DFT results

titanium nitride (space group Fm-3m, cubic), Cr dopant at an Ti lattice site, cation-plane coherent TB on (111), by r2SCAN -> net atomic charge of Cr from Bader analysis, site nearest the fault plane 1.33 e, nearest-neighbour distance of Cr at the site closest to the fault plane 2.131 Å, Q_Bader(Cr), far from the fault 1.56 e, shortest bond length of Cr in the bulk-like region away from the fault 2.088 Å, defect relaxation volume away from the fault, in the bulk-like region -1.1 Å³
isolated Cr atom on suspended single-layer h-BN containing a V_B, strained 6% biaxially in tension, where it lands by r²SCAN+rVV10 -> Cr Bader charge 1.51 e, Cr magnetic moment (Hirshfeld) 2.84 μB, net spin magnetization 3 μB, nearest-neighbour Cr–N distance 1.86 Å
bare NiAl(110), Cr atom (bonded to 6 C) of intact adsorbed Cr(CO)6, coverage 1.08 per nm² by r²SCAN on r²SCAN+rVV10 geometries (remark: at best metastable, as a reacted form is lower) -> Cr Bader charge (ground state) 1.19 e, final-state Bader charge of Cr, including the core-hole charge 0.95 e, Bader electron gain ΔN of the adsorbate in response to core ionization (overestimates the transferred charge) 0.91
Cr (single atom) / free-standing pristine 1L InSe, where it lands by r²SCAN+rVV10 -> Cr Bader charge 0.81 e, Cr magnetic moment (Hirshfeld) 3.92 μB, net spin magnetization 4 μB, nearest-neighbour Cr–Se distance 2.44 Å, nearest-neighbour Cr–In distance 2.61 Å
Ag (space group Fm-3m), Cr on Ag's site at the intrinsic stacking fault on (111) by r2SCAN -> net atomic charge of Cr from Bader analysis, site nearest the fault plane 0.74 e, nearest-neighbour distance of Cr at the site closest to the fault plane 2.896 Å, Q_Bader(Cr), far from the fault 0.74 e, shortest bond length of Cr in the bulk-like region away from the fault 2.896 Å, defect relaxation volume away from the fault, in the bulk-like region -0.6 Å³
Cr single atom + V_S(top) + V_S(bottom), nearest pair, in free-standing 1T-ZrS2 monolayer, where it lands by r²SCAN+rVV10 -> Cr Bader charge 0.22 e, nearest-neighbour Cr–S distance 2.37 Å, nearest-neighbour Cr–Zr distance 2.88 Å
ruthenium aluminide (space group Pm-3m, cubic), chromium on an aluminum site at an antiphase domain boundary lying on (112), with a shift of 1/2[11-1], after sliding sideways from the ideal structure by r2SCAN (remark: this method probably overstates the magnetism) -> net atomic charge of Cr from Bader analysis, site nearest the fault plane 0.59 e, nearest-neighbour distance of Cr at the site closest to the fault plane 2.506 Å, Q_Bader(Cr), far from the fault 0.92 e, shortest bond length of Cr in the bulk-like region away from the fault 2.577 Å, defect relaxation volume away from the fault, in the bulk-like region -0.1 Å³
molybdenum (space group Im-3m, cubic), Cr_Mo at the unstable stacking fault along the 1/2[1-11] slip path on (110) by r2SCAN -> net atomic charge of Cr from Bader analysis, site nearest the fault plane 0.33 e, nearest-neighbour distance of Cr at the site closest to the fault plane 2.658 Å, Q_Bader(Cr), far from the fault 0.26 e, shortest bond length of Cr in the bulk-like region away from the fault 2.701 Å, defect relaxation volume away from the fault, in the bulk-like region -3.6 Å³
single Cr atom on free-standing graphene with a mono-H-terminated divacancy (4 rim atoms, one H each), where it lands by r²SCAN+rVV10 -> Cr Bader charge 0.42 e, Cr magnetic moment (Hirshfeld) 5.20 μB, net spin magnetization 6 μB, nearest-neighbour Cr–C distance 2.23 Å
Cr single atom + V_S(top) + V_S(bottom), nearest pair, in free-standing 1T-PtS2 monolayer, where it lands by r²SCAN+rVV10 -> Cr Bader charge 0.96 e, Cr magnetic moment (Hirshfeld) 3.98 μB, net spin magnetization 4 μB, nearest-neighbour Cr–Pt distance 2.51 Å
silicon (space group Fd-3m, cubic), interstitial Cr at the (111) extrinsic stacking fault, charge +1 by r2SCAN -> q_Bader(Cr) at the lowest-energy site in or beside the fault 0.76 e, shortest Cr–host atom distance at the most energetically favorable site in or beside the fault 2.469 Å, Q_Bader(Cr), far from the fault 0.76 e, shortest bond length of Cr in the bulk-like region away from the fault 2.471 Å
single Cr atom on free-standing monolayer 1H-WS2 with one S of the top layer substituted by O, where it lands from above by r²SCAN+rVV10 -> Cr Bader charge 0.65 e, Cr magnetic moment (Hirshfeld) 4.85 μB, net spin magnetization 6 μB, nearest-neighbour Cr–O distance 2.18 Å, nearest-neighbour Cr–S distance 2.54 Å, nearest-neighbour Cr–W distance 3.03 Å
one Cr atom on a free-standing 1H-MoS2 sheet with an isolated Mo vacancy, where it lands by r²SCAN+rVV10 -> Cr Bader charge 1.21 e, Cr magnetic moment (Hirshfeld) 0.75 μB, net spin magnetization 0 μB, nearest-neighbour Cr–S distance 2.32 Å